1. amorphous In-Ga-Zn oxide (In:Ga:Zn = 1:4:1), Ga atom (neighbours O at 1.84, 1.86 and 1.94 Å; H at 1.58 Å; nearest metal Ga at 3.09 Å; 1.58 Å from the defect) at an O vacancy holding one H (charge +1; as H on metal; the missing O was bonded to 2 Ga and 1 Zn; nearest metals Ga at 1.7 Å, Ga at 2.2 Å, Zn at 2.7 Å, Ga at 2.9 Å and Ga at 3.5 Å): HSE06 on r²SCAN geometries (remark: such values missed their lab check; a learned potential made the glass; the sign means little, as η is near 1) quadrupole interaction constant C_Q of the ⁷¹Ga nucleus -21.4 MHz, ηQ 0.95
2. T-phase (P42/nmc) ZrO2 (101) film with 6 layers of metal ions and vacuum on both sides, indexed on a 3.6 × 3.6 × 5.2 Å cell, bare, doped with 1 Ce for Zr per 45 Å² cell, dopants in the outermost cation layer: r²SCAN on r²SCAN+rVV10 geometries (remark: not checked against measurements) E_sol per Ce (fluorite CeO2 → monoclinic ZrO2) -0.651 eV per Ce, doping-induced shift of the dopant-side vacuum level relative to the far-side vacuum level -0.35 eV
3. cubic gallium monoarsenide, substitutional W on the Ga site, neutral, 1 unpaired electron, 1e20 defects/cm³: r²SCAN + T-matrix and Boltzmann transport (remark: this method missed its lab check; leaves out scattering by the defect's spin or reorientation; rough, as the forces aren't linear in the displacement; the force constants are rough; sensitive to a small gap between the defect's levels) κ_lat(200 K) 35.0 W/mK, κ_lat(400 K) 20.0 W/mK, κ_lat(600 K) 14.0 W/mK
4. WCl5I + HI → WCl4I2 + HCl (gas-phase protonolysis): PBE0-D3(BJ)//ωB97X-D3(BJ) (remark: the same calculation in ωB97M-V missed its lab check on transition metals' reaction enthalpies) ΔH_rxn at 298 K 1.6 kJ/mol
5. the aqueous cleavage of the Si-O bond of Si(OSiH3)3-OH (a cluster model of SiO2) by water (helped by H2PO4⁻), 3 further explicit waters, etchant at 1 mol/L, associative path: LC-ωPBE-D3(BJ)/SMD//B3LYP-D4 (remark: this method missed its lab check; the change with temperature is unreliable) log10 of the pseudo-first-order Eyring rate constant per bond in s⁻¹ at 80 °C and 1 mol/L etchant 2.4, log10 of the pseudo-first-order Eyring rate constant per bond in s⁻¹ at 160 °C and 1 mol/L etchant 2.4
6. beta-Ga2O3 (C2/m), Zn on Ga's site next to interstitial H, charge +1, spin 1/2, on the Ga site with 4 O at a mean 1.84 Å, about C1 symmetry, nucleus: O with 3 Ga at 1.86 to 2.01 Å, 2.43 Å from the atom with the most spin: DD-PBE0 on HSE06 geometries isotropic ¹⁷O hyperfine constant A_iso -47.2 MHz, ¹⁷O dipolar hyperfine coupling T (A∥ = a_iso + 2T) -33.3 MHz, ¹⁷O CQ 2.04 MHz, atomic spin population (Voronoi partitioning) 0.194 electrons
7. gas-phase protolysis Cu(acac)2 + HN(CH3)2 → Cu(N(CH3)2)(acac) + Hacac, Hacac: acetylacetone (enol), acac: acetylacetonate: ωB97X-D3(BJ) reacting Cu-O bond length in reactant 1 1.92 Å, Mayer bond index for the Cu-O bond that reacts in the first reactant 1.16, net charge on the Cu atom in reactant 1 by Hirshfeld partitioning 0.65 e, r(H-N) for the reacting bond of reactant 2 1.01 Å, Mayer bond order of the reacting H-N bond in the second reactant 0.98
8. HfO2:Pr (6.25 cat%) in the monoclinic P21/c phase with compensating V_O on 1.56% of sites, stress-free, one quasi-random Hf30Pr2O63 cell: HSE06 on r²SCAN+rVV10 geometries (remark: not checked against measurements) energy referenced to the polar Pca21 structure -43.3 meV per formula unit
9. a Si vacancy near the interface of HfO2 on Si(001), 4.6 Å into the Si from interface 2, the lower (001) face of Si against HfO2, at a site bonded to 4 Si: r2SCAN meta-GGA (remark: one site in one model; one charge is only metastable; the same calculation in HSE06 missed its lab check) (+2/+1) charge transition level above the Si VBM -0.26 eV, (+2/0) charge transition level above the Si VBM -0.24 eV, (+1/0) charge transition level above the Si VBM -0.23 eV
10. amorphous Hf2Si2O5N2, one He atom, at one cell's bottleneck, in a ring of 2 Hf, 6 Si, 1 N and 7 O atoms, centred 1.97 Å from the nearest atom of the undisturbed glass, closest contact He to O 2.19 Å: r²SCAN on r²SCAN+rVV10 geometries (remark: not checked against measurements; a learned potential made the glass) percolation barrier for permeation through the glass, measured from the free gas 0.66 eV, diffusion barrier (highest point on the lowest-barrier path through the glass, relative to the lowest-energy site) 0.63 eV
11. gaseous Ti(vinyl)(OMe)3, name: trimethoxo(vinyl)titanium: binary-encounter-Bethe (BEB) theory on G0W0 levels//ωB97X-D3(BJ) (remark: not checked against measurements) total cross section for ionization by electron impact at 10 eV 0.131 Å², total cross section for ionization by electron impact at 12 eV 1.20 Å², total cross section for ionization by electron impact at 15 eV 3.47 Å², total cross section for ionization by electron impact at 20 eV 8.58 Å², total cross section for ionization by electron impact at 30 eV 16.0 Å², total cross section for ionization by electron impact at 50 eV 22.4 Å²
12. gas-phase abstraction Al(CH3CH(CH3)O)(CH3)2 + Cl -> Al(CH3CH(CH2)O)(CH3)2 + HCl: collision-limit rate theory on PW6B95-D3(BJ)//ωB97X-D3(BJ) (remark: no saddle was found, and the real rate may be far lower; the pair may be trapped as a complex) log10 of an upper bound on the high-pressure-limit rate coefficient in cm³ molecule⁻¹ s⁻¹ at 100 °C -9.4, log10 of an upper bound on the high-pressure-limit rate coefficient in cm³ molecule⁻¹ s⁻¹ at 200 °C -9.3, log10 of an upper bound on the high-pressure-limit rate coefficient in cm³ molecule⁻¹ s⁻¹ at 300 °C -9.3, log10 of an upper bound on the high-pressure-limit rate coefficient in cm³ molecule⁻¹ s⁻¹ at 400 °C -9.3
13. amorphous indium zinc oxide with an atomic In:Zn ratio of 2:1, In atom (neighbours O at 2.05, 2.09, 2.18, 2.29 and 2.34 Å; nearest metal In at 3.20 Å; 2.47 Å from the defect) at an O vacancy (charge +2; the missing O was bonded to 4 In and 1 Zn; nearest metals In at 2.3 Å, In at 2.3 Å, Zn at 2.4 Å, In at 2.4 Å and In at 2.5 Å): HSE06 ΔSCF on r²SCAN geometries (remark: not checked against measurements; a learned potential made the glass; without the cell's charged background, about 0.2 eV higher per unit of positive charge) In 3d chemical shift in binding energy, referenced to the average of all In sites in the defect-free film 0.75 eV
14. antipolar orthorhombic (Pbca) HfO2 with N on 3.12% of the anion sites and F on 3.12% of the anion sites, stress-free, Hf32O60N2F2 cell: DFT-LDA (remark: not checked against measurements) energy referenced to the polar Pca21 structure -17.1 meV per formula unit
15. amorphous indium zinc oxide with an atomic In:Zn ratio of 5:1, O atom (bonded to 4 In; 3.90 Å from the defect) at an O vacancy (charge 0; the missing O was bonded to 3 In; nearest metals In at 1.7 Å, In at 1.8 Å, In at 2.1 Å, In at 3.5 Å and In at 3.8 Å): LAK on r²SCAN geometries (remark: such values missed their lab check; a learned potential made the glass; it may ionize in a larger cell; the sign means little, as η is near 1) NQCC C_Q for ¹⁷O -2.02 MHz
16. homogeneous gas reaction in which SiHBr3 and BH3 swap ligands to yield SiH2Br2 and BH2Br: PW6B95-D3(BJ)//ωB97X-D3(BJ) (remark: not checked against measurements) activation enthalpy at 298 K relative to the separated reactants on the singlet surface 31.6 kJ/mol